Compound  Case  Functional  Remark  Result
CCHC(C)CH(C)O(ads) on Ru(10-11)  -  rev-vdW-DF2  -  net QTAIM charge on the adsorbate -2.06 e; work function change upon adsorption at one adsorbate per 0.93 nm² -0.28 eV; ω_max of the adsorbate (harmonic) 3033 1/cm
m-ZrO2 (P21/c) with 12.5 cat.% Ge clustered on adjacent cation sites  no applied stress or strain, modeled with a Zr28Ge4O64 cell  PBEsol  not checked against measurements; the monoclinic phase is strongly distorted  energy difference from the polar Pca2_1 phase, E − E(Pca2_1) -22.3 meV per formula unit